DFT results

* bare Mo(110), band of the bend of CH bonded to two C and Mo (the 3rd highest in wavenumber of 3 such; 2 modes per cell) at the reacting site after the step C5H5* → C5H4* + H* (earlier: Cp is adsorbed alone), 1.1 nm² cell: r2SCAN+rVV10 (remark: such values missed their lab check in r2SCAN+rVV10; the product may have lower forms) harmonic wavenumber of the band's lowest mode 803 cm-1, harmonic wavenumber of the band's highest mode 813 cm-1
* Ti3Al (space group P6_3/mmc), Al lattice sites left vacant at random, concentration 25% on the aluminum sublattice, 6.2 per 100 sites overall, frozen ions, orientationally averaged: r2SCAN + Kubo-Greenwood on PBEsol geometries (remark: over 15% unsure, as the sampled cells differ; unreliable and perhaps mostly an artifact, as the method gives even the perfect crystal a sizable resistivity; the host has few or slow carriers, so it may be off severalfold; the lattice partly rebuilt itself on relaxing; a cell changed shape, which a film might not allow; not fully relaxed) residual resistivity 165 μΩ cm, residual resistivity per defect concentration 26 μΩ cm per % of sites